[rMS-RPBEl] TiSn2S2Se4 (space group P-3m1, #164), scandium on the titanium site, 1 out of 4 (remark: doubtful: the moment doesn't fit the electron count, so bands are partly filled on this k-mesh): total magnetic moment per cell = 0.556 μB, maximum site-projected spin moment = 0.049 μB
[SevenNet-l3i5 (machine-learned potential)] Sc4PdIn3 (space group P4/mmm, #123): volume = 21.6 Å³/atom
[r2SCAN+SOC] La3RhPt2In3 (space group P-62m, #189), (10-10)-oriented surface, slab thickness = 6.6 Å (remark: doubtful: it includes the strain energy of another functional's geometry): specific surface energy = 1.18 J/m²
[GGA-PBEsol] Y2Ga2Se (space group R-3m, #166), (11-20)-oriented surface, slab thickness = 4.1 Å: specific surface energy = 1.27 J/m²